OH-terminated α-cristobalite SiO<sub>2</sub>(101) with 4.9 single Si-OH groups per nm², band of the O-H stretch of hydrogen-bonded OH bonded to Si (mixed with the O-H stretch of hydrogen-bonded OH bonded to Ge; the lower in wavenumber of 2 such; one mode per cell) at the reacting site before the step Ge-O-H* + Hf(NMe2)4 → Ge-O-Hf(NMe2)3* + HNMe2 (earlier: GeCl4 binds at O-H and loses Cl as HCl, then H2O replaces the grafted group's Cl with OH, releasing HCl (three times)), 1.6 nm² surface cell / rev-vdW-DF2 (remark: not checked against measurements) / per-cell infrared absorption intensity for light polarized normal to the surface: 93 km/mol